Calculated properties

## Zr2N2Te [Immm], +3% biaxial strain in the (001) plane, other dimensions held
r2SCANh results
onset of the high-absorption region (α ≥ 10/μm): 2.857 eV
reflectance (589 nm): 28.07 %
refractive index at 589 nm: 3.253
k at 589 nm: 0.050
refractive index at 193 nm: 1.887
k at 193 nm: 1.450

## ordered Si0.5Ge0.5 [P-4m2, tetragonal], +0.5% isotropic strain within the (100) plane
GGA-PBEsol results
onset of the high-absorption region (α ≥ 10/μm): 1.814 eV
reflectance (589 nm): 47.95 %
refractive index at 589 nm: 5.186
k at 589 nm: 1.260
refractive index at 193 nm: 0.717
k at 193 nm: 2.575

## Cu2CdSiS4 [I-42m, tetragonal]
r²SCAN results
onset of the high-absorption region (α ≥ 10/μm): 2.825 eV
reflectance (589 nm): 23.81 %
refractive index at 589 nm: 2.900
k at 589 nm: 0.121
refractive index at 193 nm: 2.250
k at 193 nm: 1.465

## SeO2 [Pmc21, orthorhombic], +2% isotropic strain within the (010) plane
GAM results
onset of the high-absorption region (α ≥ 10/μm): 4.140 eV
reflectance (589 nm): 13.30 %
refractive index at 589 nm: 2.148
k at 589 nm: 0.000
refractive index at 193 nm: 1.793
k at 193 nm: 1.206
observed: unstrained SeO2 (P42/mbc): refractive index = 1.76 (at 589 nm)

## La2PbI2 [R-3m, rhombohedral]
M05-2X results
onset of the high-absorption region (α ≥ 10/μm): 3.012 eV
reflectance (589 nm): 22.57 %
refractive index at 589 nm: 2.810
k at 589 nm: 0.000
refractive index at 193 nm: 2.554
k at 193 nm: 1.440

## FeSi-type RuGe, under uniaxial strain of -0.75% in the [001] direction
r2SCAN0 results
remark: doubtful
onset of the high-absorption region (α ≥ 10/μm): 1.353 eV
reflectance (589 nm): 46.35 %
refractive index at 589 nm: 4.832
k at 589 nm: 1.418
refractive index at 193 nm: 2.729
k at 193 nm: 2.196

## AuAlTiSe4 [I-4, tetragonal]
TASK results
onset of the high-absorption region (α ≥ 10/μm): 1.824 eV
reflectance (589 nm): 36.01 %
refractive index at 589 nm: 3.436
k at 589 nm: 1.342
refractive index at 193 nm: 2.058
k at 193 nm: 0.913

## TlTaF6 [R-3m, rhombohedral]
HSE results
onset of the high-absorption region (α ≥ 10/μm): 7.381 eV
reflectance (589 nm): 4.212 %
refractive index at 589 nm: 1.516
k at 589 nm: 0.000
refractive index at 193 nm: 1.771
k at 193 nm: 0.000

## CuPN2 [I-42d]
MS0 results
onset of the high-absorption region (α ≥ 10/μm): 3.416 eV
reflectance (589 nm): 19.57 %
refractive index at 589 nm: 2.587
k at 589 nm: 0.000
refractive index at 193 nm: 2.148
k at 193 nm: 1.025

## AuCl3 [P21/c, monoclinic], under +1.5% shear between [001] and [010]
evGW@r2SCAN results
onset of the high-absorption region (α ≥ 10/μm): 4.266 eV
reflectance (589 nm): 12.08 %
refractive index at 589 nm: 2.065
k at 589 nm: 0.000
refractive index at 193 nm: 2.863
k at 193 nm: 0.890

## CdI3 [C2, monoclinic], +1.6% isotropic strain within the (100) plane
mBEEF results
onset of the high-absorption region (α ≥ 10/μm): 2.594 eV
reflectance (589 nm): 18.49 %
refractive index at 589 nm: 2.509
k at 589 nm: 0.000
refractive index at 193 nm: 2.111
k at 193 nm: 0.543

## ScSiO [R-3m, rhombohedral]
PBE0-1/3 results
onset of the high-absorption region (α ≥ 10/μm): 2.932 eV
reflectance (589 nm): 28.08 %
refractive index at 589 nm: 3.254
k at 589 nm: 0.000
refractive index at 193 nm: 2.101
k at 193 nm: 2.366

## Pb2H3Cl [P-3m1, trigonal], in the Pb2H3Br lattice
r²SCAN results
onset of the high-absorption region (α ≥ 10/μm): 2.219 eV
reflectance (589 nm): 35.61 %
refractive index at 589 nm: 3.958
k at 589 nm: 0.086
refractive index at 193 nm: 1.175
k at 193 nm: 2.095

## CuNbS3 [R-3, rhombohedral]
r2SCAN0 results
onset of the high-absorption region (α ≥ 10/μm): 1.848 eV
reflectance (589 nm): 53.58 %
refractive index at 589 nm: 5.984
k at 589 nm: 1.671
refractive index at 193 nm: 1.949
k at 193 nm: 1.785

## Pb2ZnGe2O7 [P-421m, tetragonal], external pressure of 9 GPa
HSE results
onset of the high-absorption region (α ≥ 10/μm): 4.855 eV
reflectance (589 nm): 11.83 %
refractive index at 589 nm: 2.049
k at 589 nm: 0.000
refractive index at 193 nm: 2.378
k at 193 nm: 0.677

## ordered Al0.75Ga0.25N [Pm-3m, cubic]
GGA-PBEsol results
onset of the high-absorption region (α ≥ 10/μm): 5.241 eV
reflectance (589 nm): 18.59 %
refractive index at 589 nm: 2.515
k at 589 nm: 0.020
refractive index at 193 nm: 3.520
k at 193 nm: 0.836